Simulation summary

ωB97M-V/SMD//B3LYP-D4 run on wet-etch step in which aqueous F⁻ breaks the Sc-N bond of the ScN cluster model Sc(OH)F(H2O)-NHSc(OH)2(H2O), explicit solvation by 3 further H2O, 1 mol dm⁻³ etchant, mechanism in which the metal first coordinates the new ligand (remark: this method missed its lab check; includes the metal's uptake of water; the metal may hold too few waters; forms with a further bridge, which can be much lower, were left out) finished: electronic energy of the reactant complex relative to the separated reactants = -158.1 kJ/mol, electronic energy of the first transition state relative to the separated reactants (Sc-F forms) = -130.6 kJ/mol, electronic energy of the intermediate relative to the separated reactants (with the bond whole and a new group other than water on the metal) = -181.0 kJ/mol, electronic energy of the second transition state relative to the separated reactants (Sc-N breaks and H transfer) = -125.2 kJ/mol, electronic energy of the product complex relative to the separated reactants = -230.7 kJ/mol